Simulation summary

formula, space group, case, functional, ΔH_sol(F on N site) [eV], solution energy of F on the N site at saturation [eV], relaxation volume of F on the N site [Å3]
zirconium titanium nitride (ZrTi7N8), Fm-3m, fluorine dissolved at low concentration, r2SCAN meta-GGA, -3.77, 1.04, 5.1